Compound	Symmetry	System	Functional	Remark	Surface formation energy [J m-2]
Ba<sub>2</sub>MgP<sub>2</sub>(100) surface	Cmc2<sub>1</sub>, orthorhombic	4.4 Å film	PET-OMat-S (machine-learned potential)	-	0.50
TaMoO4	I41md	(110) surface, 4.9 Å film	r2SCAN+D3(BJ)-ATM	-	1.71
Y<sub>2</sub>Pt<sub>2</sub>Bi(100) surface	P4/mbm, tetragonal	15.8 Å film	PET-OMAD-S (machine-learned potential)	-	1.21
HfVGe(001) surface	P4/nmm, tetragonal	14.4 Å film	MS0	doubtful: it includes the strain energy of another functional's geometry	2.28
Pb<sub>2</sub>CdSe<sub>2</sub>Te(11-20) surface	P-3m1, trigonal	8.6 Å film	WC	doubtful: it includes the strain energy of another functional's geometry	0.31
Ni3CuAl2	P4/mmm	(110) surface, 8.2 Å film	LDA	-	2.19
NaO<sub>3</sub> (sodium ozonide)	Imm2, orthorhombic	(010) slab, 16.2 Å film	rev-vdW-DF2	doubtful: it includes the strain energy of another functional's geometry	0.63
MgNb<sub>2</sub>S<sub>4</sub>(001) surface	Pnnm, orthorhombic	5.0 Å film	r2SCAN+rVV10	-	1.58